Relaxed structures from a DFT study of the reaction Mg-O + HCl → Mg-Cl + H-O of one molecule with one Mg-O bond in amorphous MgSiO3

They can include metastable forms, forms that only their symmetry keeps from distorting, and reference structures, such as a clean host or a free molecule. Many lattices were held, and may come from another functional. Learned potentials proposed many of the starting structures, and made any amorphous part.

A cell of the film after the reaction (1 Cl, 1 H, 22 Mg, 66 O and 22 Si atoms), relaxed in r2SCAN+rVV10:
112
Lattice="10.9945 -0.0301 -0.0708 -0.03 10.5955 -0.1813 -0.0711 -0.1812 11.2351" pbc="T T T"
O 2.71 8.133 -0.008
Mg 2.597 1.374 0.117
O 3.976 10.491 0.105
Si 1.035 4.506 0.239
O 4.245 3.725 0.297
Mg 6.849 1.371 0.477
Si 9.287 3.5 0.543
O 8.056 4.572 0.831
Si 3.418 9.253 0.957
O 10.34 9.484 0.959
O 10.703 4.109 1.086
Mg 4.126 5.619 1.119
O 8.936 2.018 1.193
O 8.462 7.147 1.22
O 2.038 5.365 1.273
O 6.931 10.284 1.333
O 4.741 8.622 1.733
Si 4.423 3.007 1.802
Si 7.808 5.889 1.85
O 6.097 6.068 1.786
H 5.902 7.032 1.838
O 3.183 1.992 1.929
Mg 8.592 8.958 1.921
O 5.902 2.357 1.988
O 2.372 9.822 2.071
Si 5.941 9.581 2.376
Mg 0.484 10.157 2.526
O 4.258 4.322 2.697
Si 9.461 1.516 2.779
O 0.081 1.552 2.818
Si 1.771 5.949 2.845
O 0.533 7.017 2.806
O 9.034 0.025 3.238
Mg 3.404 0.565 3.256
O 3.129 6.745 3.294
O 6.877 8.63 3.26
O 7.859 5.376 3.397
O 5.302 0.109 3.592
O 8.646 2.587 3.647
Mg 5.842 4.838 3.587
Mg 6.769 1.679 3.738
Mg 1.114 2.828 3.837
O 1.46 4.707 3.778
O 9.187 7.897 3.85
Si 10.754 7.59 4.052
O 0.403 9.186 4.322
Mg 7.303 7.147 4.527
O 2.399 1.556 4.558
O 5.444 6.398 4.579
O 6.293 3.35 4.822
Si 3.937 6.954 4.794
Mg 8.472 9.668 4.81
Mg 8.438 4.056 4.907
O 4.031 8.496 5.252
Mg 5.481 9.919 5.332
O 0.036 6.645 5.381
O 7.356 0.705 5.492
O 0.318 3.336 5.65
Mg 1.309 5.136 5.756
O 3.115 6.077 5.907
O 7.042 8.651 5.878
Si 0.181 9.751 5.94
O 10.812 0.736 5.954
Si 3.117 1.658 5.988
O 3.924 3.092 6.067
O 8.055 5.891 6.115
O 4.06 0.434 6.256
Si 5.512 3.295 6.25
O 9.782 9.008 6.268
O 8.565 2.979 6.596
Si 0.356 2.135 6.718
Mg 9.719 7.081 6.711
Si 7.657 1.645 6.802
O 1.445 9.444 6.783
O 5.656 4.765 6.922
Mg 3.325 9.334 6.961
O 1.966 1.847 7.147
O 6.157 2.189 7.229
Si 6.984 5.643 7.334
Si 6.595 8.53 7.435
Mg 3.706 5.397 7.67
O 6.182 6.991 7.708
O 5.361 9.509 7.676
O 1.751 4.647 7.837
O 8.285 0.796 8.026
O 10.431 5.775 7.968
O 10.844 2.486 8.137
Mg 9.383 3.924 8.245
O 7.866 8.823 8.429
O 7.739 4.987 8.582
Si 0.885 5.702 8.729
Mg 2.29 2.954 8.798
O 2.001 6.909 8.79
O 4.045 3.943 8.936
O 3.06 9.273 8.959
Si 8.005 10.325 9.051
Mg 4.7 10.333 9.46
Si 2.064 8.281 9.697
O 3.779 1.596 9.759
Mg 10.601 1.661 9.86
O 0.471 8.638 9.893
O 9.474 -0.176 10.048
Si 4.656 2.947 10.032
O 6.738 0.098 10.083
O 9.282 3.121 10.19
O 6.234 2.801 10.301
Mg 6.978 4.595 10.278
O 0.583 5.341 10.287
Cl 5.17 6.304 10.347
O 1.503 2.994 10.723
Si 10.724 9.739 10.726
O 0.74 0.469 10.979

A cell of the film with the gas or its products, at a minimum along the reaction's path (1 Cl, 1 H, 22 Mg, 66 O and 22 Si atoms), relaxed in r2SCAN+rVV10:
112
Lattice="10.9945 -0.0301 -0.0708 -0.03 10.5955 -0.1813 -0.0711 -0.1812 11.2351" pbc="T T T"
Mg 2.58 1.443 0.046
H 4.235 4.813 0.005
O 2.582 8.246 0.048
O 4.261 3.817 0.15
Si 1.117 4.468 0.207
O 3.957 10.549 0.161
Mg 6.851 1.452 0.502
Si 9.425 3.384 0.51
O 8.388 4.586 0.817
Si 3.348 9.322 0.988
O 10.348 9.553 1.017
O 10.884 3.848 1.065
O 8.917 1.967 1.221
O 1.975 5.409 1.246
O 8.552 7.167 1.29
O 6.874 10.325 1.321
O 6.344 5.674 1.529
O 3.166 2.191 1.829
Si 4.386 3.236 1.765
Si 7.933 5.845 1.847
O 4.678 8.625 1.756
O 5.847 2.53 2.013
Mg 8.586 8.965 1.966
Mg 4.69 6.567 2.051
O 2.372 9.93 2.129
Si 5.918 9.606 2.375
O 4.245 4.554 2.628
Mg 0.496 10.182 2.595
Si 9.427 1.505 2.811
Si 1.739 5.973 2.778
O 0.485 7.035 2.819
O 0.044 1.53 2.879
Mg 3.438 0.756 3.135
O 8.945 0.037 3.286
O 3.051 6.867 3.284
O 6.843 8.672 3.279
Mg 6.023 4.692 3.401
O 7.972 5.404 3.447
O 5.276 0.153 3.57
O 8.626 2.595 3.673
Mg 6.771 1.681 3.766
Mg 1.081 2.895 3.766
O 1.487 4.762 3.773
O 9.163 7.929 3.921
Si 10.732 7.599 4.078
O 5.387 6.418 4.208
O 0.385 9.193 4.357
O 2.409 1.645 4.482
Mg 7.298 7.135 4.495
O 6.312 3.355 4.822
Si 3.933 6.954 4.769
Mg 8.441 9.673 4.864
Mg 8.51 4.07 4.956
O 4.083 8.457 5.313
Mg 5.461 9.938 5.319
O 0.03 6.667 5.414
O 7.321 0.71 5.554
O 0.262 3.383 5.585
Mg 1.318 5.161 5.74
O 10.796 0.765 5.94
Si 3.114 1.698 5.92
O 3.173 6.044 5.876
O 6.989 8.62 5.893
O 3.938 3.117 6.014
Si 0.162 9.78 5.962
O 4.022 0.449 6.207
Si 5.514 3.338 6.238
O 8.032 5.927 6.23
O 9.767 9.047 6.322
Si 0.338 2.188 6.659
O 8.533 3.008 6.657
Mg 9.695 7.104 6.737
O 1.434 9.495 6.805
Si 7.627 1.671 6.851
O 5.665 4.819 6.88
Mg 3.313 9.379 6.984
O 1.956 1.91 7.069
O 6.127 2.236 7.257
Si 6.531 8.528 7.449
Si 6.961 5.662 7.45
Mg 3.729 5.455 7.683
O 5.318 9.536 7.692
O 1.761 4.715 7.82
O 6.099 7.002 7.782
O 10.384 5.775 7.983
O 8.271 0.826 8.081
O 10.853 2.544 8.079
Mg 9.314 3.956 8.356
O 7.799 8.84 8.441
Mg 2.29 3.007 8.724
Si 0.84 5.708 8.742
O 4.116 3.893 8.809
O 7.628 5.023 8.763
O 1.92 6.944 8.835
O 3.02 9.293 8.997
Si 7.945 10.329 9.083
Mg 4.69 10.298 9.509
Mg 10.494 1.511 9.642
O 3.889 1.563 9.732
Si 1.991 8.32 9.726
Si 4.772 2.904 9.873
O 0.398 8.678 9.904
O 9.379 10.387 9.903
O 6.689 0.135 10.111
O 9.352 2.978 10.167
O 6.301 2.887 10.341
O 0.511 5.264 10.269
Cl 4.818 6.31 10.438
O 1.704 3.049 10.639
Mg 6.861 4.813 10.614
Si 10.693 9.779 10.768
O 0.696 0.526 10.922

A cell of the film after the reaction (1 Cl, 1 H, 22 Mg, 66 O and 22 Si atoms), relaxed in r2SCAN+rVV10:
112
Lattice="10.9945 -0.0301 -0.0708 -0.03 10.5955 -0.1813 -0.0711 -0.1812 11.2351" pbc="T T T"
H 3.175 3.719 -0.062
Mg 2.561 1.386 0.07
O 2.58 8.228 0.059
O 4.244 3.691 0.165
O 3.939 10.533 0.152
Si 1.077 4.576 0.258
Mg 6.848 1.407 0.511
Si 9.41 3.378 0.493
O 8.378 4.582 0.809
Si 3.357 9.303 0.995
O 10.38 9.607 1.045
O 10.875 3.857 1.051
O 8.923 1.964 1.221
O 1.958 5.51 1.267
O 8.576 7.157 1.306
O 6.88 10.252 1.289
O 6.333 5.677 1.52
Mg 4.532 6.404 1.672
O 4.676 8.585 1.737
Si 4.412 3.154 1.772
Si 7.923 5.842 1.844
O 3.155 2.14 1.87
O 5.865 2.451 2.016
Mg 8.589 8.966 1.962
O 2.379 9.916 2.134
Si 5.925 9.548 2.361
O 4.253 4.493 2.611
Mg 0.518 10.196 2.631
Si 9.431 1.513 2.814
Si 1.755 6.021 2.826
O 0.049 1.536 2.895
O 0.531 7.109 2.865
Mg 3.451 0.715 3.18
O 8.916 0.053 3.284
O 3.129 6.824 3.27
O 6.856 8.643 3.283
Mg 5.989 4.742 3.423
O 7.964 5.402 3.442
O 5.299 0.112 3.558
O 8.642 2.604 3.681
Mg 6.798 1.662 3.775
Mg 1.101 2.901 3.776
O 1.47 4.783 3.773
O 9.176 7.935 3.948
Si 10.746 7.637 4.119
O 5.442 6.356 4.377
O 0.374 9.241 4.396
O 2.399 1.626 4.5
Mg 7.301 7.119 4.503
O 6.33 3.343 4.824
Si 3.975 6.926 4.779
Mg 8.439 9.663 4.862
Mg 8.475 4.07 4.961
O 4.069 8.446 5.297
Mg 5.454 9.904 5.298
O 0.053 6.699 5.444
O 7.365 0.702 5.583
O 0.298 3.398 5.6
Mg 1.328 5.179 5.755
Si 3.123 1.684 5.928
O 3.168 6.043 5.889
O 6.989 8.619 5.887
O 10.775 0.793 6.002
O 3.961 3.092 6.014
Si 0.149 9.809 6.003
O 4.028 0.428 6.19
Si 5.537 3.308 6.243
O 8.045 5.909 6.242
O 9.757 9.062 6.352
Si 0.362 2.216 6.681
O 8.562 3.003 6.684
Mg 9.683 7.11 6.741
O 1.425 9.524 6.838
Si 7.663 1.662 6.876
O 5.681 4.775 6.907
Mg 3.305 9.358 6.974
O 1.974 1.906 7.081
O 6.153 2.206 7.267
Si 6.505 8.51 7.431
Si 6.962 5.649 7.454
Mg 3.766 5.433 7.689
O 6.076 6.983 7.739
O 5.298 9.519 7.682
O 1.778 4.719 7.852
O 10.385 5.774 7.971
O 8.327 0.835 8.139
O 10.904 2.589 8.112
Mg 9.316 4 8.373
O 7.769 8.821 8.43
Mg 2.297 2.991 8.732
Si 0.833 5.713 8.741
O 4.122 3.875 8.829
O 7.623 5.039 8.782
O 1.875 6.963 8.855
O 3.01 9.287 8.998
Si 7.902 10.29 9.096
Mg 10.268 1.422 9.48
Mg 4.66 10.288 9.493
O 3.844 1.554 9.704
Si 1.983 8.33 9.742
Si 4.777 2.879 9.892
O 0.41 8.742 9.941
O 9.309 10.328 9.954
O 6.642 0.126 10.094
O 9.336 2.97 10.152
O 0.453 5.266 10.264
O 6.306 2.866 10.356
Cl 4.863 6.395 10.372
Mg 6.793 4.822 10.627
O 1.895 3.225 10.77
Si 10.686 9.84 10.788
O 0.614 0.641 10.852

A cell of the film after the reaction (1 Cl, 1 H, 22 Mg, 66 O and 22 Si atoms), relaxed in r2SCAN+rVV10:
112
Lattice="10.9945 -0.0301 -0.0708 -0.03 10.5955 -0.1813 -0.0711 -0.1812 11.2351" pbc="T T T"
O 2.598 8.24 0.038
Mg 2.635 1.412 0.072
Si 1.163 4.5 0.23
O 4.022 10.509 0.163
O 4.458 3.825 0.261
Si 9.415 3.443 0.52
Mg 6.974 1.203 0.699
O 8.312 4.586 0.818
Si 3.401 9.287 0.994
O 10.363 9.544 1.044
O 10.872 3.958 1.063
O 8.967 1.995 1.23
O 2.081 5.425 1.269
O 8.503 7.148 1.265
O 6.928 10.02 1.258
Mg 4.348 6.06 1.468
O 6.271 5.697 1.55
O 3.25 2.105 1.83
Si 4.506 3.116 1.754
O 4.671 8.546 1.769
Si 7.86 5.854 1.863
O 5.97 2.381 1.986
Mg 8.604 8.936 1.969
O 2.409 9.908 2.121
Si 5.919 9.473 2.378
Mg 0.555 10.178 2.582
O 4.299 4.363 2.725
Si 9.46 1.544 2.831
Si 1.778 5.983 2.818
O 0.561 7.081 2.836
O 0.075 1.514 2.911
Mg 3.484 0.708 3.158
O 8.856 0.106 3.255
O 3.166 6.758 3.259
O 6.814 8.672 3.429
O 5.335 0.123 3.505
Mg 5.973 4.811 3.497
O 7.945 5.439 3.457
O 8.698 2.659 3.69
Mg 6.833 1.704 3.803
Mg 1.133 2.877 3.798
O 1.451 4.76 3.766
O 9.188 7.966 3.873
Si 10.752 7.629 4.075
O 0.396 9.225 4.36
O 2.474 1.641 4.499
O 5.464 6.359 4.518
Mg 7.303 7.138 4.574
Si 3.973 6.933 4.78
Mg 8.44 9.69 4.846
O 6.379 3.397 4.875
Mg 8.506 4.122 4.963
Mg 5.482 9.859 5.215
O 4.059 8.463 5.288
O 0.008 6.68 5.407
O 7.393 0.762 5.557
O 0.323 3.375 5.608
Mg 1.309 5.179 5.736
Si 3.184 1.691 5.936
O 3.13 6.07 5.877
O 10.805 0.78 5.974
O 7.03 8.687 5.963
Si 0.178 9.795 5.971
O 4.008 3.105 6.062
O 4.11 0.443 6.189
O 8.059 5.931 6.24
Si 5.572 3.367 6.285
O 9.778 9.059 6.312
Si 0.392 2.187 6.68
O 8.634 3.047 6.675
Mg 9.703 7.134 6.749
Si 7.729 1.706 6.841
O 1.456 9.507 6.801
O 5.678 4.816 7.002
Mg 3.344 9.4 6.989
O 2.011 1.893 7.075
O 6.244 2.288 7.315
Si 6.992 5.695 7.474
Si 6.554 8.588 7.509
Mg 3.671 5.519 7.694
O 1.684 4.779 7.773
O 6.166 7.046 7.789
O 5.312 9.546 7.779
O 8.356 0.871 8.088
O 10.367 5.871 8.06
O -0.032 2.592 8.199
Mg 9.382 4.021 8.373
O 7.799 8.92 8.526
Mg 2.138 3.067 8.713
Si 0.851 5.787 8.747
O 7.688 5.074 8.784
O 1.958 7 8.811
O 3.891 4 8.882
O 2.994 9.386 9.011
H 6.61 2.83 9.145
Si 7.993 10.416 9.115
Mg 4.702 10.369 9.529
Mg 10.575 1.56 9.724
Si 2.007 8.367 9.727
O 3.897 1.621 9.777
O 0.403 8.687 9.917
Si 4.559 3.073 9.979
O 6.231 3.126 9.996
O 9.445 -0.151 10.134
O 6.751 0.335 10.121
O 9.368 3.012 10.175
O 0.609 5.308 10.281
Cl 4.903 6.5 10.328
Mg 6.815 5.037 10.624
O 1.705 3.041 10.693
Si 10.716 9.785 10.799
O 0.739 0.515 10.982

A cell of the film with the gas or its products, at a minimum along the reaction's path (1 Cl, 1 H, 22 Mg, 66 O and 22 Si atoms), relaxed in r2SCAN+rVV10:
112
Lattice="10.9945 -0.0301 -0.0708 -0.03 10.5955 -0.1813 -0.0711 -0.1812 11.2351" pbc="T T T"
Si 10.784 10.063 -0.217
O 4.098 2.79 0.042
O 2.815 8.09 0.107
O 3.882 10.577 0.118
O 0.562 0.899 0.344
Mg 2.443 1.536 0.25
Si 0.963 4.577 0.252
Mg 6.903 1.421 0.551
Si 9.332 3.472 0.566
O 8.279 4.69 0.706
O 6.243 6.099 0.803
Si 3.378 9.33 1.007
O 8.571 7.314 1.14
O 10.757 4.003 1.173
O 1.91 5.467 1.241
O 10.287 9.503 1.188
O 8.843 2.084 1.338
O 6.839 10.317 1.374
Si 7.735 6.063 1.54
Si 4.396 3.045 1.646
O 4.692 8.648 1.782
Mg 4.665 6.531 1.921
Mg 8.548 9.017 2.007
O 3.026 2.264 2.134
O 5.815 2.345 2.058
O 2.392 9.932 2.142
O 4.454 4.55 2.187
Si 5.918 9.586 2.438
Mg 0.517 10.302 2.593
Si 1.71 6.003 2.78
O 0.493 7.084 2.835
Si 9.397 1.641 2.918
O 0.004 1.608 3.027
O 7.619 5.575 3.093
O 3.065 6.841 3.24
O 8.773 0.205 3.347
Mg 3.484 0.683 3.266
O 6.852 8.627 3.284
Mg 1.437 2.864 3.359
Mg 5.978 4.568 3.429
O 5.29 0.084 3.686
Mg 6.839 1.577 3.788
O 8.607 2.746 3.778
O 1.493 4.751 3.755
O 9.151 7.96 3.886
Si 10.722 7.683 4.06
O 5.332 6.324 4.184
O 0.339 9.291 4.332
Mg 7.275 7.073 4.406
O 2.418 1.625 4.527
O 6.12 3.17 4.745
Si 3.912 6.927 4.744
Mg 8.429 9.649 4.863
Mg 9.007 4.02 5.17
O 4.094 8.417 5.331
O -0.005 6.731 5.391
Mg 5.456 9.938 5.452
O 7.32 0.642 5.624
O 10.928 3.556 5.596
Mg 1.208 5.196 5.709
O 3.11 5.995 5.804
O 7.066 8.519 5.882
O 10.76 0.853 5.99
Si 3.045 1.744 5.984
Si 0.159 9.867 5.958
O 8.053 5.846 6.126
O 3.917 3.157 6.184
Si 5.529 3.264 6.21
O 3.957 0.496 6.336
O 9.775 9.106 6.311
Si 0.191 2.336 6.668
O 8.505 2.958 6.739
Mg 9.657 7.17 6.711
O 1.46 9.504 6.723
O 5.689 4.757 6.841
Si 7.656 1.596 6.902
O 1.827 2.24 6.916
Mg 3.313 9.314 7.032
O 6.139 2.185 7.25
Mg 3.662 5.032 7.409
Si 6.995 5.622 7.367
Si 6.646 8.486 7.445
O 5.462 9.545 7.633
O 1.685 4.797 7.841
O 6.186 6.966 7.805
O 10.279 5.803 7.951
O 8.272 0.777 8.139
O 10.81 2.647 8.139
H 5.102 1.358 8.247
O 7.914 8.789 8.449
Mg 9.285 3.909 8.454
O 7.629 4.987 8.691
Si 0.712 5.764 8.749
Mg 2.033 3.086 8.788
O 1.688 7.028 8.906
O 4.018 3.865 8.985
O 3.324 8.917 9.009
O 4.671 1.338 9.133
Si 8.084 10.267 9.146
Cl 1.915 0.739 9.164
Mg 4.855 10.068 9.586
Si 2.113 8.271 9.837
Mg 10.775 1.641 9.853
Si 4.844 2.801 9.874
O 9.52 10.378 9.944
O 6.834 0.002 10.218
O 9.365 2.951 10.248
O 0.682 8.943 10.219
O 0.341 5.306 10.272
O 6.341 3.006 10.389
Mg 6.875 4.846 10.48
O 1.501 3.114 10.734

A cell of the film after the reaction (1 Cl, 1 H, 22 Mg, 66 O and 22 Si atoms), relaxed in r2SCAN+rVV10:
112
Lattice="10.9945 -0.0301 -0.0708 -0.03 10.5955 -0.1813 -0.0711 -0.1812 11.2351" pbc="T T T"
Si 10.791 10.045 -0.2
O 4.085 2.766 0.043
O 2.884 8.035 0.127
O 3.872 10.563 0.118
Mg 2.431 1.523 0.271
Si 0.953 4.588 0.271
O 0.551 0.887 0.374
Mg 6.906 1.417 0.557
Si 9.304 3.517 0.573
O 8.24 4.731 0.672
O 6.154 6.096 0.673
Si 3.387 9.324 1.022
O 8.434 7.376 1.072
O 10.727 4.058 1.186
O 10.281 9.48 1.198
O 8.83 2.124 1.349
O 1.932 5.468 1.256
O 6.827 10.316 1.391
Si 7.624 6.104 1.465
Si 4.396 3.032 1.644
Mg 4.458 6.493 1.606
O 4.694 8.642 1.798
O 5.809 2.332 2.049
Mg 8.529 9.034 2.003
O 2.377 9.92 2.138
O 3.025 2.26 2.151
O 4.445 4.553 2.152
Si 5.907 9.592 2.461
Mg 0.495 10.312 2.598
Si 1.729 5.996 2.808
O 0.525 7.09 2.848
Si 9.39 1.665 2.923
O -0.001 1.628 3.028
O 7.508 5.634 3.015
O 3.116 6.798 3.238
O 8.78 0.22 3.337
Mg 3.46 0.672 3.283
O 6.847 8.675 3.347
Mg 1.441 2.86 3.383
Mg 5.901 4.639 3.465
O 5.266 0.097 3.691
Mg 6.82 1.598 3.783
O 8.601 2.763 3.792
O 1.491 4.744 3.773
O 9.15 7.957 3.847
Si 10.718 7.685 4.056
O 0.339 9.292 4.338
O 5.356 6.284 4.396
Mg 7.248 7.07 4.406
O 2.402 1.611 4.548
O 6.094 3.183 4.736
Si 3.917 6.921 4.78
Mg 8.406 9.637 4.839
Mg 9.01 4.008 5.202
O 4.065 8.432 5.328
O -0.034 6.724 5.385
Mg 5.454 9.922 5.45
O 7.313 0.635 5.615
O 10.93 3.55 5.621
Mg 1.186 5.203 5.73
O 3.06 6.018 5.832
O 7.077 8.508 5.899
O 10.756 0.847 6.001
Si 3.038 1.733 6.002
Si 0.148 9.861 5.964
O 8.052 5.822 6.111
O 3.905 3.151 6.19
Si 5.519 3.255 6.209
O 9.761 9.097 6.298
O 3.955 0.49 6.352
Si 0.189 2.324 6.689
Mg 9.638 7.167 6.711
O 1.443 9.496 6.743
O 8.507 2.933 6.752
Si 7.65 1.576 6.903
O 1.824 2.224 6.941
O 5.677 4.735 6.866
Mg 3.303 9.307 7.041
O 6.132 2.169 7.241
Mg 3.649 5.011 7.404
Si 6.989 5.608 7.35
Si 6.649 8.473 7.456
O 5.465 9.532 7.645
O 6.188 6.951 7.804
O 1.675 4.782 7.859
O 10.286 5.813 7.957
O 8.265 0.753 8.141
H 5.082 1.335 8.237
O 10.807 2.634 8.161
Mg 9.285 3.897 8.456
O 7.918 8.768 8.463
O 7.64 4.973 8.665
Mg 2.016 3.075 8.81
Si 0.714 5.764 8.76
O 1.707 7.016 8.92
O 4.001 3.849 8.997
O 3.337 8.907 9.025
O 4.658 1.315 9.127
Cl 1.898 0.727 9.193
Si 8.093 10.247 9.153
Mg 4.87 10.054 9.593
Mg 10.765 1.643 9.889
Si 4.83 2.775 9.872
Si 2.144 8.246 9.86
O 9.54 10.352 9.942
O 6.848 -0.008 10.232
O 9.361 2.967 10.262
O 0.35 5.324 10.289
O 0.73 8.92 10.285
O 6.329 2.978 10.377
Mg 6.851 4.819 10.422
O 1.478 3.112 10.766

A cell of the film after the reaction (1 Cl, 1 H, 22 Mg, 66 O and 22 Si atoms), relaxed in r2SCAN+rVV10:
112
Lattice="11.1061 0.2487 0.2754 0.2443 10.8023 -0.1162 0.2695 -0.1148 10.902" pbc="T T T"
O 2.126 6.338 0.289
Si 5.041 7.421 0.291
O 7.761 10.634 0.28
O 4.857 2.925 0.483
O 5.853 6.056 0.488
O 5.885 8.756 0.539
Si 3.797 1.692 0.67
Mg 8.518 8.658 0.69
O 4.643 0.345 0.757
O 9.366 1.615 0.815
O 9.503 4.208 0.928
O 10.679 6.719 0.895
O 8.268 6.533 1.219
Mg 7.802 2.864 1.301
Mg 3.841 9.589 1.341
O 3.897 7.535 1.475
Si 9.645 5.688 1.556
Si 6.823 5.937 1.78
Si 2.805 6.301 1.752
Mg 6.476 10.703 1.782
O 3.165 2.104 2.119
Mg 10.416 2.563 2.092
O 3.544 4.925 2.088
O 6.834 4.417 2.236
Mg 4.958 3.606 2.398
O 2.59 10.432 2.475
O 6.618 1.746 2.582
O 7.795 9.285 2.628
O 6.475 7.012 2.92
O 1.843 6.555 3.005
Si 2.213 1.141 3.116
O 0.708 1.794 3.087
O 9.866 5.497 3.123
O 5.225 9.55 3.104
Si 6.514 8.589 3.392
O 9.017 2.367 3.541
Si 7.524 1.887 3.907
Mg 2.905 4.865 3.99
O 4.537 3.749 4.308
Mg 0.992 7.637 4.347
O 9.978 7.924 4.298
Mg 3.546 9.891 4.363
Si 9.724 6.355 4.514
O 2.932 1.093 4.574
Cl 4.384 6.627 4.555
Mg 8.842 9.484 4.578
O 7.529 0.511 4.802
Mg 10.495 1.86 4.917
O 1.645 9.454 4.859
O 6.89 2.94 5
O 6.933 8.488 4.957
O 10.321 10.719 5.078
O 1.834 3.819 5.294
O 8.458 5.754 5.287
O 11.145 6.02 5.277
Si 5.479 3.616 5.571
Mg 6.71 6.566 5.551
Si 0.407 4.39 5.755
Si 0.523 10.184 5.751
O 10.297 3.611 5.875
O 4.246 8.946 6.013
Mg 2.387 2.062 6.133
O 1.892 7.209 6.109
Mg 8.331 3.92 6.183
O 0.606 0.971 6.302
O 6.178 4.807 6.41
Si 7.565 0.642 6.483
O 4.599 2.717 6.656
Si 3.251 7.849 6.677
O 5.903 0.544 6.772
Mg 6.133 9.163 6.77
O 8.159 9.954 6.84
O 8.411 1.918 6.948
H 3.566 5.695 6.924
O 0.575 4.923 7.32
O 4.002 6.458 7.33
Mg 0.399 7.204 7.375
O 11.25 9.576 7.366
O 6.83 7.315 7.452
O 9.57 7.465 7.595
Si 4.907 1.459 7.664
O 3.375 0.9 7.858
O 2.879 8.604 8.105
Mg 10.413 1.435 8.192
O 1.842 2.785 8.236
Mg 5.691 5.819 8.218
Mg 9.465 9.414 8.176
Si 8.206 7.111 8.376
Si 0.625 3.843 8.542
O 5.317 9.604 8.652
O 10.366 3.27 8.899
O 8.11 5.588 8.89
Si 2.247 1.347 9
O 0.967 0.432 9.126
O 5.641 1.728 9.066
O 9.232 0.348 9.246
O 5.237 4.299 9.183
Si 4.026 8.81 9.232
O 0.834 7.348 9.299
O 8.171 8.329 9.521
O 4.701 7.324 9.688
Mg 1.189 9.332 9.706
Si 5.909 3.123 9.946
Mg 8.94 4.153 9.859
O 0.88 4.695 9.858
Mg 6.753 9.779 9.924
O 2.944 1.667 10.413
O 7.451 3.11 10.394
Si 1.018 6.222 10.404
O 3.153 9.368 10.463
Si 9.307 0.181 10.857
O 10.481 9.662 11.028

A cell of the film with the gas or its products, at a minimum along the reaction's path (1 Cl, 1 H, 22 Mg, 66 O and 22 Si atoms), relaxed in r2SCAN+rVV10:
112
Lattice="11.1061 0.2487 0.2754 0.2443 10.8023 -0.1162 0.2695 -0.1148 10.902" pbc="T T T"
O 7.726 10.336 0.13
Si 4.941 7.251 0.15
O 5.738 8.623 0.312
O 10.243 9.855 0.278
O 4.865 3.086 0.615
O 10.132 6.758 0.571
O 8.928 1.642 0.725
O 5.66 5.932 0.693
Mg 8.699 8.48 0.679
Si 3.907 1.759 0.761
O 4.723 0.41 0.86
O 9.338 4.199 1.006
O 3.687 7.501 1.14
Mg 3.891 9.593 1.108
O 1.387 6.504 1.174
Mg 7.335 2.775 1.273
O 0.69 1.675 1.523
Si 9.446 5.674 1.598
O 7.993 6.4 1.558
Mg 6.535 10.494 1.703
Mg 10.075 2.543 1.958
Si 6.563 5.78 2.041
O 3.158 2.196 2.18
Si 2.665 6.721 2.154
O 2.621 10.489 2.299
O 6.53 4.247 2.424
Si 1.814 1.192 2.497
O 7.746 8.972 2.492
O 6.817 1.425 2.629
Mg 4.457 3.806 2.648
O 3.225 5.367 2.809
O 5.222 9.319 2.923
O 10.074 5.636 3.058
O 6.14 6.786 3.269
O 2.407 7.819 3.274
Si 6.499 8.438 3.387
O 9.146 2.211 3.723
Si 7.62 1.711 3.981
Mg 3.467 9.523 3.982
O 1.21 1.354 4.074
H 1.314 0.407 4.4
O 10.108 7.958 4.371
Si 9.884 6.363 4.517
Mg 0.961 7.913 4.493
O 4.703 4.131 4.557
Cl 4.089 0.92 4.766
Mg 3.208 5.32 4.913
O 7.013 8.444 4.939
Mg 8.889 9.372 4.918
O 7.659 0.372 4.959
O 6.879 2.73 5.004
O 1.742 9.709 5.051
O 8.588 5.794 5.248
O 11.301 5.967 5.25
Mg 10.295 1.859 5.368
O 1.976 3.854 5.522
Mg 6.754 6.479 5.531
O 10.376 10.614 5.502
O 4.379 8.796 5.635
Si 5.686 3.591 5.676
Si 0.541 4.446 5.924
O 2.122 7.023 5.871
Mg 2.389 1.992 6.033
O 10.409 3.688 6.147
Si 0.641 10.232 6.102
O 4.516 6.328 6.351
Si 3.547 7.646 6.365
O 6.547 4.683 6.51
Si 7.7 0.614 6.634
O 0.655 1.016 6.615
Mg 8.526 4.217 6.65
Mg 6.17 9.172 6.634
O 4.754 2.837 6.803
O 6.082 0.616 7.022
O 8.644 1.87 6.991
O 8.2 9.872 6.981
O 7.039 7.2 7.434
O 0.458 9.247 7.379
O 0.73 5.048 7.488
O 9.852 7.46 7.524
Mg 0.797 7.22 7.567
Si 4.973 1.546 7.755
O 3.089 8.18 7.844
O 3.448 0.94 7.921
Mg 5.581 5.799 7.967
Si 8.477 6.939 8.229
Mg 9.652 9.33 8.197
O 2.001 2.905 8.427
Mg 10.548 1.543 8.493
O 8.563 5.331 8.487
O 5.396 9.398 8.478
Si 0.82 3.977 8.751
Si 4.085 8.635 9.035
Si 2.358 1.426 9.095
O 5.581 1.891 9.199
O 10.578 3.37 9.153
O 5.136 4.498 9.239
O 9.339 0.258 9.254
O 1.062 0.532 9.268
O 4.688 7.109 9.504
O 8.402 7.996 9.527
O 1.037 7.477 9.568
Mg 6.91 9.337 9.702
Mg 9.011 4.118 9.945
Mg 1.193 9.494 9.904
Si 5.807 3.321 9.997
O 1.12 4.866 10.055
O 3.231 9.34 10.193
O 7.356 3.362 10.386
O 3.108 1.675 10.479
Si 0.874 6.35 10.678
Si 9.206 0.118 10.868
